Calculated properties

[PBE0-D3(BJ)/SMD//B3LYP-D4] acetic acid-induced Si–O scission in SiF₃-OSiH₃ (a cluster mimicking SiO₂) in aqueous medium, 3 added explicit waters, c(etchant) = 1 mol/L, associative path instead of the lowest path located (remark: this method missed its lab check; a structure keeps a stray imaginary mode): activation free energy at 25 °C (largest rise from the reactants or any earlier minimum) = 60.8 kJ mol⁻¹
[HSE06 + transition-state theory with r2SCAN prefactors] N₂ as a molecular interstitial in an amorphous oxide with cation composition Ga:Zn = 1:1, mean over sites beside voids (remark: a learned potential made the glass; not checked against measurements; a lower hop is often missed; one hop doesn't show how mobile it is): log10 of the hop frequency (s⁻¹) of N₂ over its lowest migration barrier at 100 °C, q = 0 = -8.6, log10 of the hop frequency (s⁻¹) of N₂ over its lowest migration barrier at 250 °C, q = 0 = -2.6, log10 of the hop frequency (s⁻¹) of N₂ over its lowest migration barrier at 400 °C, q = 0 = 0.7
[r²SCAN] amorphous Ga-Zn mixed oxide with a molar Ga-to-Zn ratio of 1:5, 10 O atoms (those within 4 Å of the defect) at an O vacancy (charge 0; the missing O was bonded to 2 Ga and 1 Zn; nearest metals Ga at 1.5 Å, Ga at 1.5 Å, Zn at 2.1 Å, Zn at 3.0 Å and Zn at 3.4 Å) (remark: not checked against measurements; a learned potential made the glass): mean initial-state chemical shift in O 1s binding energy with respect to the same sites in the defect-free host = 0.00 eV
[r²SCAN] BaTiO₃ (barium titanate) (space group P4mm, #99), tetragonal perovskite, pulled along [111] with every other stress component zero (remark: in r2SCAN the structure is unstable, or nearly so, even before it's strained; the structure may change to another form before the highest stress): transverse strain along [1-10] at 15% tensile strain = 5.3 %, transverse strain along [1-10] at 17.5% tensile strain = 6.3 %